| crystal | symmetry | method | result | experiment |
|---|---|---|---|---|
| HfURb2O6 | Fm-3m | r2SCAN meta-GGA | electron density of states mass 45 m_e; effective density of conduction states at 300 K 7.5e+21 per cm³; distance to the next conduction band 0.49 eV; hole mass 2.8 m_e; hole density of states mass 22 m_e; effective density of valence states at 300 K 2.6e+21 per cm³ | - |
| SnCs2P2Se6 | P21/c | r2SCAN+rVV10 | hole mass (at 3° from the normal to the ab plane) 2.9 m_e; hole mass (along b) 6.3 m_e; hole mass (at 3° from a) 15 m_e | - |
| Nd(HSeO3)(SeO3)·2H2O | P212121 | r2SCAN+rVV10 | hole density of states mass 8.8 m_e; effective density of valence states at 300 K 6.6e+20 per cm³; distance to the next valence band 0.00 eV | - |
| Al2CuS4 | P-42m | r2SCAN meta-GGA | nearest neighbours (Al–S) 2.26 Å; nearest neighbours (Cu–S) 2.30 Å | - |
| NpBr2Cl2 | Cmmm | r2SCAN+rVV10 | sizes of spin moments (with spin-orbit coupling, Np) 2.79 μB | - |
| SnZnAu4La2 | P-3m1 | r2SCAN meta-GGA | nearest neighbours (Au–Zn) 2.81 Å; nearest neighbours (Au–Sn) 2.91 Å; nearest neighbours (La–Au) 3.06 Å | - |
| Cs2NpBr4F2 | C2/m | r2SCAN+rVV10 shifted to the HSE06 gap | onset of direct absorption at 1 per μm 3.33 eV; calculated onset above band gap 0.16 eV; onset of direct absorption at 10 per μm 5.62 eV; direct absorption at 589 nm 0.00 per μm; efficiency of an ideal solar cell 0.5 μm thick by direct absorption 0.5 % | - |
| C16H13BrO2 | Cc | r2SCAN+rVV10 | energy above hull 231 meV/atom; cohesive energy 5.11 eV/atom; density 1.74 g/cm³ | - |
| CuSr2F8 | P-1 | r2SCAN meta-GGA | formation energy -2.84 eV/atom | - |
| MgPtAsO6 | P-31c | r2SCAN meta-GGA | electrons per atom (filled shells, O 2p) 4.9; band centre from the Fermi level (filled shells, O 2p) -3.55 eV | - |
| Fe6O7F5 | Pm | HSE06 hybrid DFT | calculated band gap 1.78 eV | - |
| InSn4 | Cmmm | r2SCAN meta-GGA | unscreened plasma energy of free electrons 8.72 eV; least unscreened plasma energy over polarisations 8.02 eV; lowest plasmon 12.97 eV; plasmonic quality −ε1/ε2 at 633 nm 1.2; sunlight absorbed by an opaque piece 14 %; daylight through a 10 nm film 11 % | - |
| Zn4ScLa3 | P4/mmm | r2SCAN meta-GGA | volume 24.2 Å³/atom | - |
| Pt2RhLa4 | C2/m | r2SCAN meta-GGA | states at the Fermi level 0.75 per eV per atom | - |
| olivine-type ZnTm2S4 | - | r2SCAN meta-GGA | shear modulus 33.2 GPa; Young's modulus 86.8 GPa; Poisson ratio 0.31; density 5.47 g/cm³; hydrostatic bulk modulus 74.6 GPa; universal anisotropy index 0.03 | density = 5.43 g/cm³ (olivine type, experimental density) |
| SnHgAg2TeSe3 | Cm | r2SCAN+rVV10 | bulk modulus 39 GPa | - |